Simulation summary

bismuth chloride, ultrathin sheet, biaxial in-plane strain ε = +2.4% / PBEsol / mean distance to the nearest neighbour: 2.730 Å / height between the outermost atoms: 3.079 Å / shortest distance from Cl to its first shell of neighbours: 2.730 Å / longest distance from Cl to its first shell of neighbours: 2.730 Å
monoclinic CrO5Sn [No. 6], keeping the SnMoO5 lattice / PBEsol (remark: doubtful) / mean distance to the nearest neighbour: 1.825 Å / mean distance from the Cr site to its 6 nearest neighbours: 1.888 Å
monoclinic As3Ga6P2Sb [No. 8], shear strain of +4.5% between the [100] and [010] directions / r²SCAN / mean distance to the nearest neighbour: 2.415 Å / shortest distance from P to its first shell of neighbours: 2.357 Å / longest distance from P to its first shell of neighbours: 2.446 Å
Na2ScBiSb [P4/nmm], +2.4% biaxial strain in the (001) plane, other dimensions held / PBEsol / mean distance to the nearest neighbour: 3.103 Å / shortest distance from Bi to its first shell of neighbours: 3.071 Å / longest distance from Bi to its first shell of neighbours: 3.520 Å
tetragonal As3Ga2In [No. 119], +2.4% biaxial strain parallel to (001), zero out-of-plane strain / PBEsol / mean distance to the nearest neighbour: 2.534 Å / shortest distance from Ga to its first shell of neighbours: 2.510 Å / longest distance from Ga to its first shell of neighbours: 2.517 Å
cubic BTO, shear strain of +3.6% between the [001] and [110] directions / r²SCAN / mean distance to the nearest neighbour: 2.157 Å / shortest distance from Ba to its first shell of neighbours: 2.791 Å / longest distance from Ba to its first shell of neighbours: 2.863 Å
monoclinic Mg2SeTe3Zn2 [No. 6], +3% biaxial strain parallel to (001), zero out-of-plane strain / PBEsol / mean distance to the nearest neighbour: 2.653 Å / shortest distance from Se to its first shell of neighbours: 2.579 Å / longest distance from Se to its first shell of neighbours: 2.643 Å
L12 Rh3V, +2.4% axial strain along [001] at fixed cross-section / PBEsol / mean distance to the nearest neighbour: 2.662 Å / shortest distance from V to its first shell of neighbours: 2.662 Å / longest distance from V to its first shell of neighbours: 2.695 Å
rhombohedral CoOPdS [No. 160], +2% biaxial strain parallel to (11-20), zero out-of-plane strain / PBEsol / mean distance to the nearest neighbour: 2.045 Å / shortest distance from O to its first shell of neighbours: 2.015 Å / longest distance from O to its first shell of neighbours: 2.038 Å
trigonal AlGaP2 [No. 156], keeping the GaAlAs2 lattice / r²SCAN / mean distance to the nearest neighbour: 2.452 Å / mean distance from the P site to its 4 nearest neighbours: 2.456 Å
beta-yttrium pyrosilicate [No. 12], -3% biaxial strain parallel to (100), zero out-of-plane strain / r²SCAN / mean distance to the nearest neighbour: 1.717 Å / shortest distance from O to its first shell of neighbours: 1.600 Å / longest distance from O to its first shell of neighbours: 1.632 Å
monoclinic SnTe4V [No. 10], shear strain of +1.5% between the [100] and [010] directions / rVV10 / mean distance to the nearest neighbour: 2.789 Å / shortest distance from V to its first shell of neighbours: 2.724 Å / longest distance from V to its first shell of neighbours: 2.764 Å